Simulation summary

Cl-adsorbed InP(110) (θ = 1.4 Cl/nm², initially adsorbate-free surface), 1.47 nm^2 surface supercell
functional: HSE06//r2SCAN+rVV10
remark: a rebuilt layer, which a real surface needn't reach; r2SCAN+rVV10 missed its lab check on level shifts
modification-induced vacuum level shift, measured against the potential deep inside the slab: 0.60 eV

GaN(10-10) whose top Ga and N atoms carry one OH and one H respectively, after Cl has displaced 6.1 OH per nm², 0.99 nm^2 surface supercell
functional: RPBE//r2SCAN+rVV10
modification-induced vacuum level shift, measured against the potential deep inside the slab: 1.22 eV

reconstructed hydroxylated tetragonal SrTiO₃(001) with SrO termination, μ2-OH bridging two Sr plus lattice OH, after substitution of 1.7 OH/nm² by Cl, 1.21 nm^2 surface supercell
functional: HSE06//r2SCAN+rVV10
modification-induced vacuum level shift, measured against the potential deep inside the slab: 1.43 eV

diamond(111), with one H on each top C atom, after adsorbing 2.3 HF per nm², 0.88 nm^2 surface supercell
functional: r2SCAN+rVV10
remark: a rebuilt layer, which a real surface needn't reach; this method missed its lab check on level shifts
modification-induced vacuum level shift, measured against the potential deep inside the slab: 0.90 eV

HF-exposed fluorinated α-Al₂O₃(0001) (starting surface 15.3 bridging F/nm², HF uptake 4.4 per nm²), 1.37 nm^2 surface supercell
functional: rev-vdW-DF2//r2SCAN+rVV10
remark: a rebuilt layer, which a real surface needn't reach
modification-induced vacuum level shift, measured against the potential deep inside the slab: 0.19 eV

fluorinated wurtzite-phase ZnO(10-10) in a rearranged configuration carrying F, with O atoms replaced at an areal density of 4.5 nm⁻², each by 2 F, 1.34 nm^2 surface supercell
functional: rev-vdW-DF2//r2SCAN+rVV10
remark: a rebuilt layer, which a real surface needn't reach
modification-induced vacuum level shift, measured against the potential deep inside the slab: -0.02 eV

β-Si₃N₄(10-10) with 4.5 NH₂ and 4.5 NH per nm², after replacing 3.0 NH₂ per nm² by Br, 1.32 nm^2 surface supercell
functional: rev-vdW-DF2//r2SCAN+rVV10
modification-induced vacuum level shift, measured against the potential deep inside the slab: 1.07 eV

AlN(10-10) whose top Al and N atoms carry one NH₂ and one H respectively, after Br has displaced 6.5 NH₂ per nm², 0.93 nm^2 surface supercell
functional: RPBE//r2SCAN+rVV10
modification-induced vacuum level shift, measured against the potential deep inside the slab: 2.21 eV

Ge(110), with one H on each top Ge atom, after adsorbing 8.8 H per nm², 1.36 nm² cell
functional: RPBE//r2SCAN+rVV10
remark: a rebuilt layer, which a real surface needn't reach; r2SCAN+rVV10 missed its lab check on level shifts
modification-induced vacuum level shift, measured against the potential deep inside the slab: 0.08 eV

Cu₂O(111) from a bare start, with 2.4 O per nm² substituted, each by 2 Cl, 1.24 nm^2 surface supercell
functional: HSE06//r2SCAN+rVV10
remark: a rebuilt layer, which a real surface needn't reach; its electronic state is in doubt
modification-induced vacuum level shift, measured against the potential deep inside the slab: 0.80 eV

OH-terminated Si(111) face (OH:Si = 1:1 in the top layer) after 0.9 OH per nm² are replaced by F, 1.15 nm^2 surface supercell
functional: r2SCAN+rVV10
remark: this method missed its lab check on level shifts
modification-induced vacuum level shift, measured against the potential deep inside the slab: 0.21 eV

surface formed by adsorbing 0.9 HF per nm² on fluorinated rutile GeO₂(110) with terminal and bridging F coverages of 5.6 and 5.6 nm⁻², respectively, 1.07 nm^2 surface supercell
functional: rev-vdW-DF2//r2SCAN+rVV10
remark: sensitive to the slab's thickness
modification-induced vacuum level shift, measured against the potential deep inside the slab: 0.21 eV

4H-SiC(11-20) with 11.2 F per nm² adsorbed onto the initially bare surface, 1.07 nm^2 surface supercell
functional: r2SCAN+rVV10
remark: a rebuilt layer, which a real surface needn't reach; this method missed its lab check on level shifts
modification-induced vacuum level shift, measured against the potential deep inside the slab: 1.37 eV

initially clean amorphous InGaZnO₄ after adsorption of 7.7 HBr/nm², 1.16 nm^2 surface supercell
functional: HSE06//r2SCAN+rVV10
remark: a rebuilt layer, which a real surface needn't reach; one patch of a glass that a learned potential made
modification-induced vacuum level shift, measured against the potential deep inside the slab: 0.88 eV

initially bare bixbyite In₂O₃(111) surface at an adsorbed HCl coverage of 6.8 nm⁻², 1.78 nm^2 surface supercell
functional: r2SCAN+rVV10
remark: a rebuilt layer, which a real surface needn't reach
modification-induced vacuum level shift, measured against the potential deep inside the slab: 1.59 eV

initially bare GaAs(110) surface at HCl coverage of 8.9 nm⁻², 1.35 nm^2 surface supercell
functional: r2SCAN+rVV10
remark: a rebuilt layer, which a real surface needn't reach; this method missed its lab check on level shifts
modification-induced vacuum level shift, measured against the potential deep inside the slab: 0.31 eV

a rearranged form of amorphous SiO2 with OH, after adsorbing 5.5 HF per nm², 1.45 nm² cell
functional: rev-vdW-DF2//r2SCAN+rVV10
remark: a rebuilt layer, which a real surface needn't reach; one patch of a glass that a learned potential made
modification-induced vacuum level shift, measured against the potential deep inside the slab: 0.64 eV

fluorinated anatase TiO₂ (001) surface (4.7 terminal F/nm²) with 0.8 HF/nm² adsorbed, 1.28 nm^2 surface supercell
functional: r2SCAN+rVV10
remark: a rebuilt layer, which a real surface needn't reach
modification-induced vacuum level shift, measured against the potential deep inside the slab: -0.19 eV

fluorinated β-Ga₂O₃(010) after reconstruction, featuring terminal and bridging F, where each of 0.7 O per nm² is replaced by 2 F, 1.37 nm^2 surface supercell
functional: r2SCAN+rVV10
remark: a rebuilt layer, which a real surface needn't reach
modification-induced vacuum level shift, measured against the potential deep inside the slab: 0.09 eV

initially bare bixbyite Y₂O₃(111) surface at an adsorbed HBr coverage of 4.6 nm⁻², 1.94 nm^2 surface supercell
functional: rev-vdW-DF2//r2SCAN+rVV10
remark: a rebuilt layer, which a real surface needn't reach
modification-induced vacuum level shift, measured against the potential deep inside the slab: 0.90 eV

fluorinated monoclinic ZrO2(001), with 7.5 bridging F per nm², after replacing 2.8 O per nm² by 2 F each, 1.07 nm² cell
functional: HSE06//r2SCAN+rVV10
remark: a rebuilt layer, which a real surface needn't reach
modification-induced vacuum level shift, measured against the potential deep inside the slab: 1.00 eV

initially bare hexagonal La2O3(0001), after adsorbing 0.8 HBr per nm², 1.20 nm² cell
functional: HSE06//r2SCAN+rVV10
modification-induced vacuum level shift, measured against the potential deep inside the slab: 0.42 eV

H-terminated Si₀.₅Ge₀.₅(100)-(2×1) (one H per dimer atom) after adsorption of 13.1 O atoms/nm², 1.23 nm^2 surface supercell
functional: r2SCAN+rVV10
remark: a rebuilt layer, which a real surface needn't reach; one random arrangement of the alloy; this method missed its lab check on level shifts
modification-induced vacuum level shift, measured against the potential deep inside the slab: 0.42 eV

initially bare In0.5Ga0.5As(110), after adsorbing 5.5 Cl per nm², 1.46 nm² cell
functional: rev-vdW-DF2//r2SCAN+rVV10
remark: a rebuilt layer, which a real surface needn't reach; r2SCAN+rVV10 missed its lab check on level shifts; the alloy is an ordered stand-in
modification-induced vacuum level shift, measured against the potential deep inside the slab: 1.59 eV